Computed values

Within r2SCAN meta-GGA, Zn3Al2S6 [R3] is found to have a polaronic hole mass of 2.5 mₑ.
Sr8PdCu2 [C2/m] was studied in r²SCAN+rVV10, where its ρλ along the worst axis equals 62.2 ×10⁻¹⁶ Ω m².
Within r2SCAN meta-GGA, Ru5Al4Ge [P4/mmm] is found to have a real part of the dielectric constant at a wavelength of 633 nm of 0.02.
Within r²SCAN+U, RbFe(SO4)2 [P-3] (at T = 300 K) is found to have a median heat-carrier lifetime in the most thermally conductive direction of 2.2 ps.
Within r²SCAN with HSE06 band edges, C on O's site in BaSi2O5 [Pnma] (site 4c at 0.34 0.25 0.04, in the growth that favours it most) (remark: further charges may be stable) is found to have an E_f(q = +2, E_F = E_VBM) of 2.11 eV.
Within r2SCAN meta-GGA, Sr2NiSi2 [C2/m] is found to have a stiffness coefficient c44 of 24.7 GPa.
Mn3AlO6 [P-1] was studied in r²SCAN+U, where its net magnetization equals 0.59 T and its P(E_F) equals 100 %.
BaLa2F8 [C2/m] was studied in r2SCAN meta-GGA, where its Fröhlich α (electrons) equals 41.7.
GaN with an a-Al0.7Si0.3O1.2N0.3 overlayer was studied in r2SCAN meta-GGA (remark: a learned potential made the glass), where its gate insulator density ρ_ins equals 2.695 g/cm³ and its insulator's high-frequency relative permittivity ε_∞ equals 2.731.
Within r2SCAN meta-GGA, Ca8RhPt2 [Cm] is found to have an electric field gradient V_zz at Pt of -15.0 ×10²¹ V/m² and a platinum electric field gradient (EFG) asymmetry parameter of 0.27.
Within r²SCAN + spin-orbit coupling, V2SnC [R-3m] is found to have an orbital moment μ_L of Sn for spins parallel to the c axis of -0.002 μB and a m_orb(Sn) for M ∥ [110] of -0.003 μB.
the junction between In0.3125Al0.4375Ga0.25N and InAlN (In content 31.25%), pseudomorphic on Mg0.25Zn0.75O(10−10) was studied in HSE06 + spin-orbit coupling (remark: this method failed a lab check: barrier for holes), where its E_v(In0.3125Al0.4375Ga0.25N) - E_v(In0.3125Al0.6875N) equals 0.078 eV.